Simulation summary

Formula  System  Method  Remark  Theoretical intrinsic coercivity from the steepest slope of the polarization-reversal path, forward [MV/cm]  Backward intrinsic coercive field (maximum-slope estimate from the switching path) [MV/cm]
wurtzite AlN co-doped with Ca (8.33% of cation sites) and Ti (8.33% of cation sites)  ε = +2% (biaxial), (0001) film, Al40Ca4Ti4N48 SQS supercell, collective wurtzite-to-wurtzite inversion via the layered-hexagonal geometry  r²SCAN+rVV10  this method missed its lab check; real films switch at far lower fields  23.8  22.4
polar orthorhombic (Pca21) ZrO2 with Mg on 3.12% of the cation sites, compensating vacancies on 1.56% of the O sites and uncompensated vacancies on 1.56% of the O sites  stress-free, one quasi-random Zr31MgO62 cell, uniform polarization reversal with the polar and spacer layers swapping roles  PBEsol  the same calculation in r2SCAN+rVV10 missed its lab check; real films switch at far lower fields  8.8  4.2
wurtzite GaN co-doped with Mg (16.7% of cation sites) and Si (16.7% of cation sites)  ε = +2% (biaxial), (0001) film, Ga32Mg8Si8N48 SQS supercell, collective wurtzite-to-wurtzite inversion via the layered-hexagonal geometry  r²SCAN+rVV10  this method missed its lab check; real films switch at far lower fields  35.5  36.0
polar orthorhombic (Pca21) Hf0.5Zr0.5O2 with Be on 3.12% of the cation sites and compensating vacancies on 1.56% of the O sites  (111) film at 0% biaxial strain, one quasi-random Zr16Hf15BeO63 cell, uniform polarization reversal through the tetragonal structure  LDA  the same calculation in r2SCAN+rVV10 missed its lab check; the tetragonal structure is distorted; real films switch at far lower fields  11.5  9.8
polar orthorhombic (Pca21) Hf0.75Zr0.25O2 with Gd on 6.25% of the cation sites and compensating vacancies on 1.56% of the O sites  stress-free, one quasi-random Hf23Zr7Gd2O63 cell, uniform polarization reversal with the polar and spacer layers swapping roles  PBEsol  the same calculation in r2SCAN+rVV10 missed its lab check; real films switch at far lower fields  11.9  9.0
o-Hf0.5Zr0.5O2 (Pca2₁, polar) with 1.56% of O sites vacant and uncompensated  (111) layer under equibiaxial strain of -2%, one Hf16Zr16O63 special quasi-random cell, domain-wall-free polarization reversal through the tetragonal phase  r2SCAN  the same calculation in r2SCAN+rVV10 missed its lab check; real films switch at far lower fields  10.0  11.2
polar orthorhombic Hf0.5Zr0.5O2 with Sn substituting for 6.25% of the cations  (001) layer under equibiaxial strain of 0%, one Hf15Zr15Sn2O64 special quasi-random cell, domain-wall-free polarization reversal through the tetragonal phase  PBEsol  the same calculation in r2SCAN+rVV10 missed its lab check; real films switch at far lower fields  14.0  13.5
polar orthorhombic Hf0.25Zr0.75O2 with Si substituting for 3.12% of the cations  zero external stress, single Zr24Hf7SiO64 SQS cell, concerted ferroelectric switching by O migration across the cation layers via Pbcm  r2SCAN  the same calculation in r2SCAN+rVV10 missed its lab check; real films switch at far lower fields  17.7  17.8
wurtzite AlN co-doped with Zn (4.17% of cation sites) and Ge (4.17% of cation sites)  stress-free, single Al44Zn2Ge2N48 special quasirandom structure, collective polarization reversal through the hexagonal-BN-like intermediate  LDA  the same calculation in r2SCAN+rVV10 missed its lab check; real films switch at far lower fields  30.2  30.4
polar orthorhombic (Pca21) ZrO2 with La on 3.12% of the cation sites and H on 1.56% of the anion sites  no applied stress, Zr31LaO63H quasirandom supercell (one configuration), homogeneous reversal via polar-spacer layer interchange  LDA  the same calculation in r2SCAN+rVV10 missed its lab check; real films switch at far lower fields  9.7  9.0
lanthanum-doped ZrO2 in the polar Pca2_1 phase, La on 6.25% of cation sites with compensating V_O on 1.56% of O sites  +1% biaxially strained (001) film, disorder represented by a single Zr30La2O63 SQS, concerted polarization flip via Pbcm as the oxygens pass between cations from one side of their plane to the other  r²SCAN+rVV10  this method missed its lab check; real films switch at far lower fields  14.1  13.7
polar orthorhombic (Pca21) HfO2 with Al on 6.25% of the cation sites and W on 3.12% of the cation sites  stress-free, one quasi-random Hf29Al2WO64 cell, uniform polarization reversal through the tetragonal structure  r²SCAN+rVV10  this method missed its lab check; the tetragonal structure is distorted; real films switch at far lower fields  11.1  11.7